DFT results

## La3WO6Cl3 [#176]
DFT-r2SCAN results
distance to the next valence band: 0.01 eV

## Ra2RhNbO6 [#225]
DFT-r2SCAN results
distance to the next valence band: 0.00 eV

## Bi2ZnTiO6 [P4mm]
DFT-r2SCAN results
distance to the next valence band: 0.00 eV

## Zr2OsPtSb2 [#122]
DFT-r2SCAN results
distance to the next valence band: 0.00 eV

## Lu2CBr2 [#164]
r²SCAN+rVV10 results
distance to the next valence band: 0.00 eV

## Na3Mg2H7 [#139]
DFT-r2SCAN results
distance to the next valence band: 0.01 eV

## Pb2NdAl3O8 [#224]
DFT-r2SCAN results
distance to the next valence band: 0.00 eV

## LiYNiGe [F-43m]
DFT-r2SCAN results
distance to the next valence band: 0.29 eV

## K3NaP2O6F2 [#164]
DFT-r2SCAN results
distance to the next valence band: 0.06 eV

## C15H10N2O [#2]
r²SCAN+rVV10 results
distance to the next valence band: 0.00 eV

## BaSm2PtO5 [P4/mbm]
DFT-r2SCAN results
distance to the next valence band: 0.05 eV

## K2NaLiO2 [#72]
DFT-r2SCAN results
distance to the next valence band: 0.00 eV